Calculated properties

NbWSe3Te [P3m1, no. 156] | r2SCAN+rVV10 | DOS near E_F (about ±0.2 eV): 0.533 states/eV per atom